Simulation summary

formula  system  method  remark  mean effective coordination number (ECoN) of La  avg. bond length (La) [Å]  average Bader effective charge of La [e]  minimum distance between lanthanum atoms [Å]  minimum distance r$_{min}$ from La to the O vacancy site [Å]  mean change in the vectors of bonds distant from the dopant sites [Å]
m-HfO$_{2}$ (111) slab in vacuum (P21/c, 6 cation layers)  adsorbate-free, 2 La substituted for Hf and 1 O removed per 49 Å² cell, La one cation layer below the outermost  r²SCAN+rVV10  not checked against measurements  6.55  2.433  2.15  3.58  1.59  0.05